Computed values

DFT-r2SCAN gives an In atom (neighbours O at 2.10, 2.15, 2.18, 2.23, 2.24 and 2.34 Å; nearest metal Ga at 2.98 Å; 4.17 Å from the defect) at interstitial H (charge 0; as H on metal; nearest metals Zn at 1.7 Å, In at 1.9 Å, Ga at 2.8 Å, Zn at 2.8 Å and In at 2.9 Å) in amorphous-phase InGaZnO4 (remark: a learned potential made the glass; the structure isn't a minimum in HSE06; this method's Ga and In couplings were 30 to 70% too small in two measured radicals; the isotropic part lacks core polarization; this form is never the stable one in HSE06) an a_iso(¹¹⁵In) of -37.2 MHz, a ¹¹⁵In A-tensor principal value (smallest by absolute value) of -36.4 MHz, an A_mid(¹¹⁵In) (hyperfine principal value of intermediate magnitude) of -37.2 MHz and a ¹¹⁵In HFCC (largest-magnitude principal component) of -37.9 MHz.